DFT results

When Ag2NiAl3 (P4/mmm) is calculated with r²SCAN+rVV10, the ΔEf is -0.22 eV atom⁻¹.

We ran GGA-PBEsol on Y2CuIn (P4/mmm) and found that its DOS within ~0.2 eV of EF is 0.848 states/eV per atom, its arithmetic mean of the Voigt and Reuss shear moduli is 33.74 GPa, its Hill-averaged Young's modulus is 87.24 GPa, its elastic stiffness constant C11 is 103.6 GPa, its elastic stiffness constant C12 is 46.36 GPa and its elastic stiffness constant C13 is 57.52 GPa.

We ran r²SCAN on FeB-type manganese monoboride and found that its DOS within ~0.2 eV of EF is 0.215 states/eV per atom, its near-EF spin polarization is -20.17 % and its maximum site-projected spin moment is 2.226 μB.

We ran PET-OMat-S (machine-learned potential) on MnCo₂Ga₃ (P4/mmm, No. 123) (biaxially strained by -2.4% in the (110) plane) and found that its average volume per atom is 12.1 A^3/atom.

When ScNaTe₂ (P-3m1, No. 164) is calculated with LDA, the wavenumber of the lowest-lying optical phonon at the Brillouin zone centre (negative if imaginary) is 96.34 cm^-1.

We ran r²SCAN on La2Ag3Si (Pmm2) (remark: doubtful: it relaxed to a cell whose proportions differ from the given one's by over 8%) and found that its bulk modulus is 66 GPa.

When Pb₆S₃Se₂Te (P3m1, No. 156) is calculated with r²SCAN+rVV10, the calculated electronic band gap is 1.08 eV.

We ran GGA-PBEsol on CuPd₃Ni₄ (R-3m, No. 166) and found that its average volume per atom is 12.3 A^3/atom.